DFT results

Within HSE06 ΔSCF on r²SCAN+rVV10 geometries, a surface In atom (bonded to 6 O; 1.0 Å below the adsorbate-free surface's top heavy atom) beside reacted WF6 (split into F5W (on In and O) and F (on In)) on bare bixbyite In2O3(111) (coverage 0.56 per nm²) (remark: its lab check passed, but had no case like this; its calibration, in a metal, may not carry over; other products may be lower) is found to have a core-level In 3d5/2 binding energy (from the vacuum level of the adsorbate-free surface, calibrated to one measured line) of 449.47 eV. Within HSE06 ΔSCF on r²SCAN+rVV10 geometries, an In atom (in CH3In; bonded to C, and to 3 O of the surface) of the adsorbed product of the step O-H* + O-InMe2* → (O)2InMe* + CH4 (earlier: InMe3 binds at O-H and loses Me as CH4) on hydroxylated wurtzite ZnO(0001), with 5.6 bridging OH per nm² (coverage 0.92 per nm²) (remark: its lab check passed, but had no case like this; the slab has an unscreened polarization field; the slab's own field lowers the top's lines by roughly 0.2 eV against the substrate's; its calibration, in a metal, may not carry over; the product may have lower forms) is found to have a core-level In 3d5/2 binding energy (from the vacuum level of the adsorbate-free surface, calibrated to one measured line) of 447.68 eV. Within r²SCAN ΔSCF on r²SCAN+rVV10 geometries, an In atom (in C2H6In; bonded to 2 C, and to N and Ti of the surface) of the adsorbed product of the step InMe3 → InMe2* + Me* on clean TiN(100) surface (coverage 0.86 per nm²) (remark: its lab check passed, but had no case like this; its calibration, in a metal, may not carry over; the product may have lower forms) is found to have a core-level In 3d5/2 binding energy (from the Fermi level, calibrated to one measured line) of 443.70 eV. An In atom (in C4H10InO3; bonded to O and C, and to 2 O of the surface) of the adsorbed product of the step O-InEt2* + O3 → O-InEt(OOOEt)* (earlier: InEt3 binds at O-H and loses Et as C2H6) on OH-terminated α-cristobalite SiO2(101) bearing 4.9 single Si–OH groups per square nanometer (coverage 0.61 per nm²) was studied in PBEsol ΔSCF on r²SCAN+rVV10 geometries (remark: its lab check passed, but had no case like this; its calibration, in a metal, may not carry over; the product may have lower forms), where its core-level In 3d5/2 binding energy (from the vacuum level of the adsorbate-free surface, calibrated to one measured line) equals 450.80 eV.